First-principles data

* CH3 adsorbed on Ru(10-15) precovered with 1.8 (EtCp) per nm², 1.69 nm² cell: RPBE//rev-vdW-DF2 (remark: the same calculation in rev-vdW-DF2 missed its lab check on clean surfaces; the clean surface's cell may differ in width) change in adsorption energy from the clean surface (positive if weaker) 0.27 eV
* CHOH on Ir(111) with 1.9 preadsorbed MeCp ligands per nm², A = 1.61 nm²: rev-vdW-DF2 (remark: this method missed its lab check on clean surfaces; the clean surface's cell may differ in width) change in adsorption energy from the clean surface (positive if weaker) 0.17 eV
* MoOF4(ads) on NH-precovered Mo(110) with a NH areal density of 10.7 × 10^14 cm⁻², A = 1.12 nm²: RPBE//rev-vdW-DF2 (remark: the same calculation in rev-vdW-DF2 missed its lab check on clean surfaces; it may split as it lands) change in adsorption energy from the clean surface (positive if weaker) 1.30 eV
* RhCp(CO)2 adsorbed on Rh(111) precovered with 7.6 CO per nm², 1.57 nm² cell: RPBE//rev-vdW-DF2 (remark: the same calculation in rev-vdW-DF2 missed its lab check on clean surfaces; it may split as it lands) change in adsorption energy from the clean surface (positive if weaker) 1.36 eV
* adsorbed SiH3CH3 on CoSi(100) (mixed Co/Si termination, Cl precoverage 8.5 nm⁻²), A = 1.17 nm²: RPBE//rev-vdW-DF2 (remark: the same calculation in rev-vdW-DF2 missed its lab check on clean surfaces; the surface itself rearranges; it may split as it lands; it binds differently on the clean surface) change in adsorption energy from the clean surface (positive if weaker) 0.67 eV
* SiH2Cl2 adsorbed on Si-terminated CoSi2(111) precovered with 3.4 (EtCp) per nm², A = 1.49 nm²: optB88-vdW//rev-vdW-DF2 (remark: the same calculation in rev-vdW-DF2 missed its lab check on clean surfaces; the layer has a lower arrangement that the search missed; the clean surface's cell may differ in width) change in adsorption energy from the clean surface (positive if weaker) -0.10 eV